When the (0001) surface of trigonal Ba8Nb4O24Ti3 (space group P-3m1) is calculated with DFT (r2SCAN) (remark: the crystal distorts in a learned potential), the ionisation potential from a semi-local functional is 4.80 eV and the depth of the conduction band minimum below the vacuum level in semilocal DFT is 2.38 eV.

When Cl_i in cubic Ga7InSb8 (space group F-43m) is calculated with the study of a defect (r2SCAN+rVV10, against HSE06's band edges), the defect formation enthalpy at mid-gap EF under the growth conditions most favourable to the defect is 2.54 eV and the midgap interstitial formation energy E_form relative to the elemental phase is 0.72 eV.

When tetragonal Ba3Ho2O6 (space group I4/mmm) is calculated with DFT-PBEsol, the PBEsol bandgap without the f bands for the valence state in the Hubbard-I approximation is 2.7 eV.

When the (0001) surface of NbTe2 (space group P63/mmc) is calculated with r2SCAN+rVV10, the vacuum work function is 5.18 eV.

We ran DFT (r2SCAN) on the (001) surface of ZrTaAs (space group I4/mmm) and found that its vacuum work function is 2.88 eV.

We ran DFT (r2SCAN) on trigonal Li18O36Ta17Tc (space group P3m1) (remark: the magnetic order is undecided) and found that its net spin moment is 0.03 μB/atom.

We ran DFT-PBEsol on orthorhombic FeN12Zr23 (space group Pmm2) and found that its net spin moment is 0.00 μB/atom.

We ran r2SCAN+rVV10 on hexagonal O4SbTl3 (space group P6_3) and found that its rigidity modulus is 8 GPa and its Young's modulus of elasticity is 18 GPa.

We ran DFT (r2SCAN) on trigonal HNTi4 (space group P-3m1) and found that its mass per unit volume is 4.70 g cm⁻³, its decomposition energy (negative if stable) is 81 meV atom⁻¹, its cohesive energy Ec is 5.10 eV per atom and its electronic density of states at the Fermi level N(EF) is 0.96 per eV per atom.

We ran the study of adsorption in HSE06 (starting from r2SCAN's structures) on the (0001) surface of rhombohedral NiO3Zr (space group R-3) and found that its OH adsorption energy (HSE06) is 1.90 eV.

When H_i in orthorhombic Ca3OSi (space group Pnma) is calculated with r2SCAN, against HSE06's band edges, the formation energy of H_i⁺ at the VBM is 0.68 eV.

We ran DFT (r2SCAN) on chalcopyrite GeP2Zn and found that its lowest antisite pair formation energy is 1.06 eV.

We ran r2SCANh on orthorhombic MgO40Sn16Zn7 (space group Fmm2) and found that its heat of formation is -1.77 eV per atom.

When the (100) surface of triclinic Ca2Ge3HNaO9 (space group P-1) is calculated with DFT (r2SCAN), the surface energy γ is 0.69 J/m^2.

We ran DFT (r2SCAN) on v_B⁰ in triclinic B4K2O7 (space group P-1) (boron chemical potential at its upper limit) and found that its defect formation energy is 9.01 eV.

We ran DFT (r2SCAN) on cubic GeSr2 (space group Fm-3m) and found that its mass per unit volume is 3.68 g cm⁻³, its decomposition energy (negative if stable) is 7 meV atom⁻¹ and its cohesive energy Ec is 3.13 eV per atom.

When v_Ge⁰ in stannite-type Cu2GeHgTe4 (germanium chemical potential at its upper limit) is calculated with r2SCAN+rVV10, the defect formation energy is 1.46 eV.

When the (10-14) surface of rhombohedral KSbTe2 (space group R-3m) is calculated with r2SCAN+rVV10, the IP is 4.53 eV.

We ran DFT (r2SCAN) on the (105) surface of tetragonal AlCo4Mn3 (space group I4/mmm) and found that its vacuum work function is 4.05 eV.

We ran DFT (r2SCAN) on the (110) surface of CaPd2Au4 (space group I4/mmm) and found that its O adsorption energy (r2SCAN) is 0.696 eV, its OOH adsorption energy (r2SCAN) is 2.88 eV and its difference in adsorption energy (O minus OOH) at the r2SCAN level is -2.19 eV.

When tetragonal As4CdIn2Sn (space group I-42m) is calculated with hybrid DFT (HSE06), the calculated Eg^dir is 0.34 eV and the calculated band-gap energy (incl. SOC) is 0.24 eV.

We ran DFT (r2SCAN) on rhombohedral N2O3Zr8 (space group R-3m) and found that its net spin moment is 0.00 μB/atom.

When rhombohedral Cu4Ga2Zn3 (space group R-3m) is calculated with r2SCAN+rVV10, the degree of elongation of the equilibrium particle shape is 1, the flatness of the crystal's equilibrium form is 1.043, the area fraction of the dominant facet family in the Wulff shape is 30 %, the ⟨γ⟩_Wulff is 1.45 J/m^2, the E_form (5 nm NP) is 0.052 eV per atom and the particle sphericity from the Wulff construction is 0.96.

We ran DFT (r2SCAN) on the (201) surface of orthorhombic InSSc3 (space group Pnma) (remark: on the In side of (201), with the saddle 0.79 eV below the gas) and found that its r²SCAN barrier height Eb for dissociative chemisorption of gaseous NH3 is 0.00 eV.